Simulation summary

## TlGaSnSe4 in No. 3
r²SCAN results
E_form: -0.5 eV/atom

## Y8Ge3I8 in No. 10
r2SCAN+rVV10 results
E_form: -1.4 eV/atom

## CsHg5Cl11 in No. 12
r2SCAN+rVV10 results
E_form: -1.0 eV/atom

## Hg5Ge2Se8 in No. 81
r²SCAN results
E_form: -0.2 eV/atom